| Formula | Space group | Case | Theory | Remark | Result |
|---|---|---|---|---|---|
| SnGeSe4 | P-42c | - | revTPSS | - | cell volume per atom 29 Å^3/atom |
| Zr3Pt | Cmcm | - | GGA-PBEsol | - | elastic Debye temperature θ$_{D}$ 239.0 K |
| Zr$_{2}$Pt$_{2}$GaBi | No. 122 | - | PET-OMAD-S (machine-learned potential) | without LO-TO splitting | ω$_{max}$(Γ) 226 1/cm |
| SrCaO2 | P-3m1 | - | r²SCAN | - | cell volume per atom 15 Å^3/atom |
| PbHfSe$_{3}$ | No. 38 | - | r²SCAN | - | volumetric mass density 7.138 g/cm3; ⟨d$_{NN}$⟩ 2.618 angstrom; lattice parameter a 5.203 angstrom; b 7.316 angstrom; lattice parameter c 7.610 angstrom; mean Pb-site bond distance (CN = 12) 3.700 angstrom |
| CuSn2Te3 | Immm | - | r²SCAN | - | lattice parameter a 4.225 angstrom; b 6.177 angstrom; lattice parameter c 12.74 angstrom; volumetric mass density 6.832 g/cm3; ⟨d$_{NN}$⟩ 2.935 angstrom; shortest bond length from Sn to its first coordination sphere 3.061 angstrom |
| AgYTe$_{2}$ | No. 122 | - | SCAN | - | electron effective mass m* 0.99 m_0 |
| Fe$_{5}$IrSi$_{2}$ | No. 115 | - | SOGGA11 | - | DOS near E$_{F}$ (about ±0.2 eV) 0.637 states/eV per atom; spin polarisation in the vicinity of the Fermi level -4.64 %; largest atomic spin magnetic moment 2.630 μ_B |
| CsAgO2 | Cmcm | - | GGA-PBEsol | doubtful | m$_{h}$* (harmonic average over directions) 3.067 m_0 |
| 2H-LiTaS$_{2}$ | No. 194 | ε_[1-100] = -1.5%, uniaxial | r²SCAN | - | m$_{h}$* (harmonic average over directions) 0.572 m_0; ΔE vs. the undeformed cell 2.309 meV/atom; applied uniaxial stress (σ > 0 for tension) -3.154 GPa |
| TaNbW$_{2}$C$_{3}$ | No. 160 | - | v2-sregTM | - | DOS near E$_{F}$ (about ±0.2 eV) 0.443 states/eV per atom |
| Hf$_{5}$Zr$_{3}$Pt$_{2}$Cu$_{2}$ | No. 8 | pressure: 3 GPa | GGA-PBEsol | - | cell volume per atom 18 Å^3/atom |